Simulation summary

PET-MAD-S 1.6+D3(BJ) (machine-learned potential) gives a two-dimensional crystal of In2Te5(II) (2 layers) a cleaving energy of 0.33 J/m2. LDA predicts that a sheet of SbSeCl [P63mc] (1 layer) has a cleaving energy of 0.19 J/m2.